cubic In₃AlAs₄ (P4̄3m, #215), interstitial Ar, ordered alloy
functional: HSE06
shortest Ar–In bond length, q = +2: 2.82 Å
shortest Ar–As bond length, q = 0: 2.85 Å